Relaxed structures from a DFT study of randomly placed F atoms on Mo sites in Mo (Im-3m); 3.0 per 100 lattice sites

They can include metastable forms, forms that only their symmetry keeps from distorting, and reference structures, such as a clean host or a free molecule. Many lattices were held, and may come from another functional. Learned potentials proposed many of the starting structures, and made any amorphous part.

A periodic cell (6 F and 194 Mo atoms), relaxed in PBEsol with the lattice free:
200
Lattice="-3.1172 -6.2352 -12.4659 3.1221 -12.4695 6.2314 -14.041 -1.5553 4.6764" pbc="T T T"
Mo -4.662 -7.8 -10.903
Mo -3.106 -6.23 -9.356
Mo -6.235 -9.35 -9.344
Mo -3.114 -9.352 -9.345
Mo -6.232 -6.224 -9.348
Mo -1.566 -14.021 -7.8
Mo -4.675 -10.913 -7.791
Mo -1.549 -10.905 -7.81
Mo -14.023 -7.786 -7.807
Mo -10.911 -7.787 -7.794
Mo -7.793 -7.795 -7.798
Mo -4.683 -7.798 -7.785
Mo -1.56 -7.784 -7.79
Mo -4.675 -4.669 -7.792
Mo -7.786 -10.903 -7.733
Mo -12.49 -9.354 -6.297
Mo -12.473 -6.247 -6.262
Mo 0.004 -18.686 -6.236
Mo -6.246 -15.594 -6.237
Mo -3.126 -15.585 -6.245
Mo -12.489 -12.458 -6.247
Mo -9.36 -12.457 -6.232
Mo -6.243 -12.467 -6.218
Mo -3.104 -12.465 -6.242
Mo -15.593 -9.353 -6.234
Mo -9.358 -9.354 -6.228
Mo -6.239 -9.347 -6.222
Mo -3.114 -9.346 -6.239
Mo -9.376 -6.229 -6.25
Mo -6.244 -6.22 -6.238
Mo -3.116 -6.227 -6.234
Mo -7.795 -17.179 -4.682
Mo -4.679 -17.139 -4.677
Mo -1.545 -17.144 -4.677
Mo -14.031 -14.02 -4.673
Mo -10.916 -14.016 -4.685
Mo -7.802 -14.046 -4.696
Mo -4.684 -14.02 -4.688
Mo -1.556 -14.025 -4.679
Mo -14.028 -10.899 -4.682
Mo -10.924 -10.911 -4.706
Mo -4.67 -10.901 -4.705
Mo -1.556 -10.903 -4.688
Mo -14.023 -7.795 -4.681
Mo -10.912 -7.807 -4.686
Mo -7.798 -7.774 -4.701
Mo -4.68 -7.784 -4.684
Mo -1.546 -7.781 -4.672
Mo -7.79 -4.663 -4.687
Mo -4.679 -4.666 -4.678
Mo -1.548 -4.673 -4.684
F -7.806 -10.913 -3.671
Mo -9.379 -12.502 -3.157
Mo -9.381 -9.302 -3.154
Mo -6.204 -9.315 -3.16
Mo -9.343 -18.678 -3.103
Mo -6.245 -18.709 -3.118
Mo -12.472 -15.579 -3.126
Mo -9.357 -15.588 -3.074
Mo -6.249 -15.589 -3.129
Mo -3.121 -15.577 -3.133
Mo -0.004 -15.578 -3.121
Mo -12.468 -12.475 -3.111
Mo -6.218 -12.504 -3.147
Mo -3.117 -12.457 -3.131
Mo -0.006 -12.463 -3.124
Mo -12.481 -9.356 -3.139
Mo -3.111 -9.341 -3.127
Mo -15.592 -6.219 -3.138
Mo -12.482 -6.238 -3.128
Mo -9.367 -6.209 -3.137
Mo -6.247 -6.219 -3.11
Mo -3.119 -6.23 -3.119
Mo -6.246 -3.117 -3.125
Mo -3.119 -3.111 -3.119
Mo -14.044 -17.134 -1.563
Mo -10.911 -17.136 -1.553
Mo -7.809 -17.131 -1.563
Mo -4.678 -17.145 -1.582
Mo -14.039 -14.018 -1.565
Mo -10.908 -14.022 -1.566
Mo -7.792 -14.013 -1.553
Mo -4.676 -14.018 -1.584
Mo -1.57 -14.017 -1.561
Mo -14.029 -10.904 -1.566
Mo -10.906 -10.893 -1.576
Mo -4.699 -10.907 -1.583
Mo -1.556 -10.909 -1.563
Mo -14.028 -7.781 -1.573
Mo -10.903 -7.784 -1.584
Mo -4.685 -7.795 -1.578
Mo -1.574 -7.797 -1.555
Mo -14.034 -4.668 -1.569
Mo -7.819 -4.66 -1.557
Mo -4.7 -4.661 -1.559
Mo -1.645 -4.677 -1.556
Mo -1.554 -1.556 -1.556
Mo -7.776 -10.898 -1.478
Mo -7.791 -7.787 -1.546
Mo -10.915 -4.646 -1.55
Mo -9.429 -3.124 -0.086
Mo -12.459 -18.704 -0.007
Mo -12.484 -15.583 -0.026
Mo -6.238 -15.59 -0.045
Mo -3.115 -15.585 -0.007
Mo 0.011 -15.577 -0.004
Mo -12.467 -12.463 -0.005
Mo -9.355 -12.45 -0.037
Mo -6.229 -12.462 0.002
Mo -3.156 -12.49 -0.042
Mo 0.001 -12.465 -0.009
Mo -0.004 -9.358 -0.006
Mo -12.48 -9.342 -0.007
Mo -9.366 -9.349 -0.001
Mo -6.233 -9.337 -0.004
Mo -3.158 -9.305 -0.047
Mo 0.029 -6.272 0.033
Mo -12.457 -6.231 0.005
Mo -9.354 -6.24 0.01
Mo -6.256 -6.194 0.017
Mo -3.128 -6.215 0.002
Mo -6.223 -3.052 -0.037
Mo -3.111 -3.11 0
Mo 0.026 -3.078 0.039
F -9.361 -15.568 1.017
Mo -10.948 -17.176 1.515
Mo -7.771 -17.186 1.52
Mo -10.951 -13.992 1.513
Mo -7.761 -13.977 1.507
Mo -4.694 -14.028 1.542
Mo -1.562 -14.019 1.546
F -3.661 -10.902 1.546
Mo -14.003 -7.826 1.528
Mo -14.001 -4.64 1.524
Mo -4.637 -1.512 1.545
Mo 1.566 -14.026 1.56
Mo -14.038 -10.914 1.552
Mo -10.901 -10.907 1.551
Mo -7.759 -10.9 1.578
Mo -1.482 -10.899 1.564
Mo -10.937 -7.787 1.55
Mo -7.803 -7.813 1.568
Mo -4.706 -7.781 1.558
Mo -1.557 -7.78 1.553
Mo -7.77 -4.768 1.57
Mo -10.975 -4.723 1.6
Mo -4.664 -4.662 1.575
Mo -1.549 -4.672 1.556
F -7.54 -2.606 1.608
F -9.617 -3.057 2.073
Mo -12.477 -15.578 3.108
Mo -6.242 -15.582 3.08
Mo -12.471 -12.465 3.1
Mo -9.351 -12.461 3.103
Mo -6.23 -12.463 3.099
Mo -3.158 -12.5 3.145
Mo -0.002 -12.463 3.111
Mo -12.462 -9.358 3.113
Mo -9.364 -9.342 3.109
Mo -6.22 -9.35 3.121
Mo 0.006 -9.35 3.102
F -13.508 -6.234 3.109
Mo -9.396 -6.236 3.131
Mo -6.257 -6.21 3.118
Mo -3.132 -6.216 3.114
Mo -0.008 -6.231 3.118
Mo -9.352 -15.578 3.196
Mo -3.155 -9.308 3.151
Mo -12.49 -3.096 3.159
Mo -6.203 -3.085 3.167
Mo -10.935 -4.661 4.645
Mo -10.905 -14.023 4.666
Mo -7.781 -14.011 4.664
Mo -4.682 -14.002 4.666
Mo -1.573 -14.018 4.664
Mo -10.909 -10.917 4.668
Mo -7.789 -10.905 4.682
Mo -4.706 -10.912 4.682
Mo -1.578 -10.91 4.683
Mo 1.559 -10.903 4.669
Mo -10.92 -7.792 4.668
Mo -7.78 -7.795 4.672
Mo -4.683 -7.788 4.674
Mo -1.586 -7.788 4.672
Mo -7.798 -4.667 4.671
Mo -12.465 -12.462 6.228
Mo -6.231 -12.477 6.249
Mo 0.011 -12.461 6.221
Mo -9.361 -12.447 6.237
Mo -12.483 -9.341 6.222
Mo -9.367 -9.339 6.219
Mo -12.453 -6.223 6.223
Mo -9.38 -15.58 6.259
Mo -3.121 -12.469 6.251
Mo -6.249 -9.35 6.252
Mo -10.921 -14.013 7.787
Mo -7.819 -13.954 7.817
Mo -10.912 -10.897 7.793
Mo -7.79 -10.899 7.798
Mo -9.35 -12.453 9.358

A periodic cell (6 F and 194 Mo atoms), relaxed in PBEsol with the lattice free:
200
Lattice="0.0106 -6.2365 -12.4751 -12.4703 -6.2348 3.1285 -6.2343 12.4788 -6.2352" pbc="T T T"
Mo -6.223 6.238 -18.679
Mo -7.778 4.69 -17.145
Mo -12.46 3.115 -15.597
Mo -9.333 3.128 -15.592
Mo -6.217 3.092 -15.624
F -6.218 6.238 -14.602
F -4.698 -0.559 -14.059
Mo -7.818 4.646 -14.074
Mo -17.116 -1.566 -14.021
Mo -14 -1.571 -14.046
Mo -10.909 -1.573 -14.05
Mo -7.798 -1.591 -14.043
Mo -7.777 1.541 -14.03
Mo -17.139 1.553 -14.018
Mo -14.007 1.565 -14.035
Mo -10.893 1.556 -14.04
Mo -4.653 1.628 -14.04
Mo -10.911 4.684 -14.031
Mo -15.58 -3.115 -12.457
Mo -12.451 -3.124 -12.469
Mo -9.326 -3.125 -12.487
Mo -6.221 -3.102 -12.469
Mo -3.095 -3.117 -12.484
Mo -15.56 0.001 -12.504
Mo -12.446 -0.004 -12.469
Mo -9.347 0.004 -12.466
Mo -15.572 3.113 -12.47
Mo -12.446 3.122 -12.474
Mo -9.325 3.127 -12.491
Mo -6.23 3.102 -12.493
Mo -9.344 6.239 -12.486
Mo -6.262 -0.057 -12.433
Mo -3.076 -0.025 -12.442
Mo -6.222 6.229 -12.405
Mo -10.856 -4.715 -10.951
Mo -17.101 1.605 -10.95
Mo -14.004 -7.823 -10.911
Mo -10.899 -7.816 -10.919
Mo -7.776 -7.802 -10.924
Mo -4.673 -7.791 -10.916
Mo -14.01 -4.691 -10.921
Mo -7.787 -4.67 -10.925
Mo -4.673 -4.66 -10.934
Mo -1.559 -4.667 -10.923
Mo -17.105 -1.574 -10.937
Mo -14.001 -1.565 -10.919
Mo -4.672 -1.573 -10.901
Mo -1.556 -1.554 -10.936
Mo -10.861 -1.512 -10.943
Mo -7.797 -1.549 -10.919
Mo -14.001 1.557 -10.91
Mo -10.883 1.572 -10.915
Mo -7.771 1.558 -10.898
Mo -4.678 1.553 -10.917
Mo -14.009 4.678 -10.916
Mo -10.887 4.67 -10.906
Mo -7.777 4.674 -10.926
Mo -4.665 4.673 -10.909
Mo -7.782 7.799 -10.924
Mo -9.316 -6.256 -9.363
Mo -12.438 -6.241 -9.365
Mo -6.22 -6.235 -9.369
Mo -3.116 -6.236 -9.391
Mo -15.603 -3.117 -9.367
Mo -12.55 -3.114 -9.364
F -10.365 -3.102 -9.358
Mo -6.271 -3.13 -9.362
Mo -3.109 -3.128 -9.355
Mo -15.561 0 -9.372
Mo -12.427 0.016 -9.355
Mo -18.69 3.116 -9.356
Mo -15.585 3.112 -9.374
Mo -12.463 3.125 -9.358
Mo -9.364 3.115 -9.368
Mo -6.237 3.118 -9.359
Mo -9.334 6.245 -9.359
Mo -6.222 6.25 -9.356
Mo -6.219 9.361 -9.362
Mo -12.447 -9.368 -9.349
Mo -9.347 -9.373 -9.344
Mo -9.301 0.018 -9.344
Mo -6.238 0.001 -9.335
Mo -3.104 -0.006 -9.349
Mo -12.444 6.233 -9.349
Mo -7.799 -1.603 -7.856
Mo -7.823 4.719 -7.85
Mo -10.899 -7.799 -7.8
Mo -7.782 -7.805 -7.802
Mo -14.024 -4.692 -7.806
Mo -10.869 -4.713 -7.768
Mo -7.795 -4.679 -7.81
Mo -4.67 -4.681 -7.81
Mo -1.577 -4.645 -7.843
Mo -14.013 -1.557 -7.791
Mo -4.674 -1.561 -7.808
Mo -1.549 -1.557 -7.805
Mo -17.122 1.552 -7.8
Mo -13.989 1.556 -7.807
Mo -10.91 1.584 -7.807
Mo -4.666 1.558 -7.824
Mo -17.125 4.669 -7.787
Mo -14.02 4.669 -7.786
Mo -10.896 4.666 -7.791
Mo -4.666 4.672 -7.801
Mo -10.914 7.801 -7.81
Mo -7.797 7.819 -7.802
Mo -4.741 7.797 -7.81
Mo -10.867 -1.513 -7.746
F -7.834 1.297 -6.73
Mo -12.456 -9.339 -6.258
Mo -12.45 -6.232 -6.252
Mo -6.22 -3.129 -6.25
Mo -3.097 -3.126 -6.257
Mo -9.404 -0.052 -6.285
Mo -6.212 -0.052 -6.297
Mo -15.537 -0.029 -6.271
Mo -3.084 3.109 -6.253
Mo -15.528 3.154 -6.27
Mo -6.129 3.154 -6.261
F -8.283 3.379 -6.281
Mo -6.24 6.257 -6.256
Mo -9.344 -6.24 -6.244
Mo -6.237 -6.229 -6.249
Mo -15.57 -3.129 -6.242
Mo -12.444 -3.127 -6.243
Mo -9.317 -3.134 -6.232
Mo -12.462 0.001 -6.235
Mo -3.117 -0.006 -6.235
Mo -12.428 3.114 -6.235
Mo -15.581 6.243 -6.235
Mo -12.466 6.238 -6.241
Mo -9.391 6.29 -6.239
Mo -9.337 9.387 -6.231
Mo -6.228 9.364 -6.236
Mo -10.897 -7.785 -4.672
Mo -14.016 -4.68 -4.678
Mo -10.9 -4.676 -4.669
Mo -7.782 -4.683 -4.678
Mo -4.665 -4.683 -4.692
Mo -13.985 -1.573 -4.682
Mo -10.911 -1.568 -4.676
Mo -7.786 -1.573 -4.691
Mo -4.671 -1.563 -4.691
Mo -1.547 -1.557 -4.686
F -15.018 1.532 -4.691
Mo -10.939 1.556 -4.695
Mo -4.67 1.574 -4.692
Mo -1.558 1.566 -4.677
Mo -17.131 4.677 -4.673
Mo -14.003 4.681 -4.676
Mo -10.904 4.66 -4.69
Mo -4.685 4.65 -4.732
Mo -14.027 7.79 -4.679
Mo -10.907 7.812 -4.682
Mo -7.787 7.793 -4.677
Mo -4.662 7.771 -4.69
Mo -7.779 1.53 -4.57
Mo -7.844 4.729 -4.647
Mo -6.274 6.177 -3.153
Mo -12.461 -6.243 -3.127
Mo -9.33 -6.243 -3.116
Mo -12.455 -3.128 -3.112
Mo -9.346 -3.117 -3.123
Mo -6.227 -3.119 -3.128
Mo -3.113 -3.113 -3.125
Mo -15.54 -0.023 -3.1
Mo -12.467 0 -3.124
Mo -9.336 0.005 -3.131
Mo -6.239 0.006 -3.146
Mo -3.121 0.001 -3.123
Mo -12.483 3.108 -3.134
Mo -9.381 3.107 -3.124
Mo -6.248 3.115 -3.116
Mo -3.116 3.125 -3.129
Mo -15.578 3.165 -3.058
Mo -15.584 6.246 -3.114
Mo -12.453 6.231 -3.126
Mo -9.361 6.233 -3.124
Mo -10.91 -4.684 -1.557
Mo -7.789 -4.68 -1.56
Mo -14.042 -1.552 -1.56
Mo -10.914 -1.555 -1.572
Mo -7.793 -1.557 -1.568
Mo -4.659 -1.556 -1.562
Mo -1.547 -1.554 -1.565
Mo -10.915 1.552 -1.572
Mo -4.678 1.601 -1.568
Mo -1.564 1.558 -1.566
Mo -14.005 1.558 -1.54
Mo -7.783 1.565 -1.543
Mo -12.466 -6.237 0.016
Mo -12.458 -3.119 -0.001
Mo -9.343 -3.125 0.006
Mo -6.225 -3.116 -0.01
Mo -15.551 -0.038 -0.02
Mo -12.445 0.001 0.007
Mo -9.35 0 -0.005
Mo -6.241 0.006 -0.012
Mo -3.119 0.005 -0.003
Mo -10.912 -4.689 1.561

A periodic cell (6 F and 194 Mo atoms), relaxed in PBEsol with the lattice free:
200
Lattice="-0.0003 12.469 6.2311 0.0005 6.2356 -12.4642 -15.5917 0.0001 0.0007" pbc="T T T"
Mo -14.041 7.789 -10.915
Mo -10.917 7.778 -10.911
Mo -7.794 7.78 -10.916
Mo -4.681 7.795 -10.907
Mo -1.561 7.806 -10.9
Mo -3.144 6.239 -9.353
Mo -12.479 9.343 -9.352
Mo -6.237 9.344 -9.356
Mo -3.115 9.348 -9.355
Mo 0 9.35 -9.351
Mo -9.358 12.45 -9.35
Mo -12.464 12.451 -9.351
Mo -12.465 6.22 -9.335
Mo -9.35 6.226 -9.342
Mo -6.239 6.223 -9.34
Mo -0.001 6.237 -9.349
Mo -9.355 9.344 -9.344
Mo -14.051 4.662 -7.784
Mo -10.956 4.708 -7.775
Mo -7.774 4.687 -7.757
Mo -4.662 4.665 -7.8
Mo -1.591 4.703 -7.772
Mo -14.031 7.791 -7.788
Mo -10.912 7.794 -7.792
Mo -7.796 7.789 -7.791
Mo -4.68 7.802 -7.786
Mo -1.557 7.792 -7.795
Mo -14.04 10.918 -7.802
Mo -10.917 10.901 -7.787
Mo -7.795 10.904 -7.799
Mo -4.67 10.915 -7.805
Mo -1.565 10.911 -7.791
Mo -14.033 14.03 -7.795
Mo -10.911 14.018 -7.791
Mo -7.798 14.028 -7.801
Mo -4.683 14.017 -7.803
Mo -1.559 13.998 -7.777
Mo -12.476 3.117 -6.221
Mo -12.478 6.224 -6.229
Mo -9.35 6.238 -6.218
Mo -6.22 6.208 -6.246
Mo -3.12 6.228 -6.231
Mo -0.021 6.216 -6.232
Mo -12.471 9.344 -6.228
Mo -6.241 9.34 -6.227
Mo -0.003 9.341 -6.24
Mo -9.346 9.36 -6.222
Mo -3.128 9.363 -6.232
Mo -6.226 12.45 -6.224
Mo -12.473 12.459 -6.235
Mo -9.343 12.468 -6.229
Mo -3.126 12.467 -6.211
Mo -0.007 12.465 -6.212
Mo -12.47 15.58 -6.235
Mo -9.348 15.569 -6.235
Mo -6.234 15.577 -6.229
Mo -3.139 15.569 -6.221
Mo -0.006 15.588 -6.23
Mo -9.351 18.691 -6.235
Mo -14.048 4.664 -4.667
Mo -10.915 4.663 -4.694
Mo -7.788 4.663 -4.7
Mo -4.642 4.711 -4.692
Mo -1.576 4.672 -4.666
Mo -14.03 7.778 -4.664
Mo -10.913 7.795 -4.678
Mo -7.798 7.792 -4.667
Mo -4.687 7.792 -4.675
Mo -1.565 7.797 -4.676
Mo -14.031 10.904 -4.674
Mo -10.918 10.905 -4.662
Mo -7.788 10.921 -4.671
Mo -4.691 10.908 -4.675
Mo -1.551 10.887 -4.678
Mo -14.03 14.016 -4.662
Mo -10.918 14.021 -4.661
Mo -7.823 13.994 -4.695
Mo -4.623 14.004 -4.691
Mo -1.579 13.984 -4.705
Mo -14.028 17.133 -4.671
Mo -10.904 17.135 -4.661
Mo -7.797 17.129 -4.667
Mo -4.669 17.135 -4.668
Mo -1.585 17.174 -4.705
Mo -9.369 3.118 -3.169
Mo -9.336 15.572 -3.171
Mo -12.487 3.111 -3.123
Mo -6.329 3.102 -3.133
F -4.141 3.114 -3.132
Mo -0.051 3.111 -3.11
Mo -12.465 6.218 -3.125
Mo -9.359 6.222 -3.123
Mo -6.241 6.224 -3.139
Mo -3.101 6.233 -3.119
Mo -0.002 6.215 -3.131
Mo -15.582 9.343 -3.124
Mo -12.471 9.339 -3.114
Mo -9.351 9.349 -3.112
Mo -3.129 9.344 -3.131
Mo -6.246 9.38 -3.115
Mo -9.358 12.427 -3.116
Mo -3.124 12.421 -3.119
Mo -12.462 12.464 -3.104
Mo 0.001 12.457 -3.101
Mo -15.518 15.584 -3.12
Mo -12.456 15.573 -3.105
F -2.116 15.566 -3.096
Mo -6.181 15.657 -3.118
F -6.239 13.445 -3.021
Mo -7.805 1.55 -1.584
Mo -14.028 1.558 -1.571
Mo -10.918 1.556 -1.572
Mo -1.577 1.555 -1.561
Mo -14.044 4.677 -1.554
Mo -10.918 4.663 -1.568
Mo -7.792 4.662 -1.572
Mo -1.578 4.672 -1.551
Mo -10.911 7.784 -1.565
Mo -7.805 7.788 -1.558
Mo -4.68 7.798 -1.557
Mo -1.555 7.769 -1.574
Mo -7.802 10.919 -1.555
Mo -4.678 10.891 -1.556
Mo -1.553 10.88 -1.559
Mo -4.66 1.521 -1.528
Mo -4.637 4.719 -1.518
Mo -14.03 7.798 -1.539
Mo -14.03 10.893 -1.546
Mo -10.923 10.886 -1.507
Mo -7.785 13.927 -1.502
Mo -14.031 14.011 -1.545
Mo -10.931 13.971 -1.513
Mo -4.636 13.985 -1.549
Mo -1.588 13.976 -1.524
F -9.251 15.459 -0.964
Mo -12.479 3.109 -0.003
Mo -9.355 3.107 -0.018
Mo -6.225 3.106 -0.005
Mo -3.096 3.116 0.006
Mo -0.006 3.107 -0.001
Mo -12.474 6.214 -0.012
Mo -9.353 6.221 -0.005
Mo -6.235 6.218 -0.02
Mo -3.117 6.245 0.001
Mo -0.009 6.229 -0.009
Mo -15.568 9.306 -0.034
Mo -12.458 9.347 0.019
Mo -9.35 9.348 0.001
Mo -6.242 9.343 -0.009
Mo -3.167 9.326 -0.049
Mo -6.214 12.433 0.014
Mo -12.485 12.46 0.013
Mo -3.128 12.468 -0.008
Mo -0.034 12.473 0.012
Mo -6.207 15.575 0.015
Mo -3.115 15.583 -0.006
Mo -0.009 15.579 0.003
Mo -9.357 12.436 0.054
Mo -7.796 4.659 1.547
Mo -10.916 7.776 1.534
Mo -14.037 10.891 1.537
Mo -10.914 14.03 1.521
Mo -7.791 14.016 1.528
Mo -4.637 13.985 1.532
Mo -14.043 4.671 1.553
Mo -10.917 4.661 1.553
Mo -4.674 4.672 1.561
Mo -1.556 4.716 1.568
Mo -14.02 7.76 1.562
Mo -7.799 7.788 1.556
Mo -4.686 7.76 1.556
F -1.536 8.785 1.562
Mo -7.792 10.888 1.554
Mo -4.675 10.881 1.569
Mo -1.552 10.97 1.558
Mo -14.037 14.017 1.561
Mo -1.576 14.038 1.566
F -10.932 10.912 2.562
Mo -6.249 6.224 3.111
Mo -3.115 6.243 3.116
Mo 0.001 6.241 3.111
Mo -15.569 9.308 3.146
Mo -12.502 9.31 3.082
Mo -9.321 9.304 3.078
Mo -6.24 9.344 3.115
Mo -3.096 12.449 3.109
Mo -12.499 12.493 3.069
Mo -9.323 12.51 3.082
Mo -6.23 12.463 3.105
Mo -0.008 12.461 3.118
Mo -3.151 9.31 3.158
Mo -14.044 10.895 4.665
Mo -7.793 10.905 4.672
Mo -4.671 10.881 4.67
Mo -1.557 10.889 4.671
Mo -10.919 10.914 4.75
Mo -12.484 12.467 6.22
Mo -6.221 12.463 6.229
Mo -3.118 12.46 6.224
Mo -0.022 12.466 6.226
